Computed values

| compound | symmetry | case | functional | result |
|---|---|---|---|---|
| GaB3N3P | Cm | - | MACE-MPA-0+D3(BJ) (machine-learned potential) | lowest optical phonon at the zone centre (negative if imaginary) 71.11 cm⁻¹ |
| ordered CdS0.5Se0.5 | #115 | - | GGA-PBEsol | lattice constant a 4.204 Å; lattice constant c 5.943 Å; density 5.311 g/cm³; mean distance to the nearest neighbour 2.554 Å; shortest distance from S to its first shell of neighbours 2.533 Å; longest distance from S to its first shell of neighbours 2.533 Å |
| AuTlTe2 (gold thallium telluride) | #119 | -2.25% biaxial (001) strain at constant perpendicular cell length | MACE-MPA-0 (machine-learned potential) | lowest optical phonon at the zone centre (negative if imaginary) 29.86 cm⁻¹ |
| Fe5Ni3 | C222 | +2% biaxial strain in the (001) plane | GGA-PBEsol | lattice constant a 5.027 Å; lattice constant b 7.319 Å; lattice constant c 4.874 Å; density 8.431 g/cm³; mean distance to the nearest neighbour 2.421 Å; shortest distance from Ni to its first shell of neighbours 2.405 Å |
| Ag2MnSnS4 (silver manganese tin sulfide) | #121 | +2% (001) biaxial strain | LDA | magnetic moment 0.61 μB per atom |
| InBiO2Se | #107 | - | LDA | lattice constant a 3.740 Å; lattice constant c 12.05 Å; density 8.569 g/cm³; mean distance to the nearest neighbour 2.384 Å |
| KNa4AgSb2 | R-3m | - | GGA-PBEsol | density 3.449 g/cm³; mean distance to the nearest neighbour 3.025 Å; lattice constant a 5.337 Å; lattice constant c 28.25 Å; mean distance from the Ag site to its 2 nearest neighbours 2.629 Å |
| LuAgSe2 (lutetium silver selenide) | #19 | +2.4% axial strain along [100] at fixed cross-section | GGA-PBEsol | energy relative to the unstrained cell 2.942 meV/atom; uniaxial stress, positive in tension 1.796 GPa |
| PZT 50/50 (Pb2ZrTiO6) | #99 | - | GGA-PBE | volume 14.3 Å³ per atom |
| Ba2SrTi3O9 (barium strontium titanium oxide) | #25 | ε_[001] = -1.2%, uniaxial | GGA-PBE | volume 13.0 Å³ per atom |
| ordered PbS0.5Se0.5 | #227 | - | PET-MAD-S 1.6 (machine-learned potential) | formation energy -0.69 eV per atom |
| zirconium disulfide (ZrS2) | - | sheet | PW91+SOC | computed smallest direct gap 1.637 eV |
| Ba2MnIn2O6 | I4/mmm | - | PBE+U | volume 16.1 Å³ per atom |
| Sn2SiGeO8 | Pmmm | -0.5% uniaxial strain along [100] | GGA-PBEsol | hole mass (harmonic mean over directions) 1.677 m_e; energy relative to the unstrained cell 0.307 meV/atom; uniaxial stress, positive in tension -1.725 GPa |
| SnGe2TiO8 | #35 | - | GGA-PBEsol | volume 10.4 Å³ per atom |
| RbLaS2 (rubidium lanthanum sulfide) | #166 | ε_[0001] = +1.6%, uniaxial | GGA-PBE | electron effective mass 0.66 electron masses |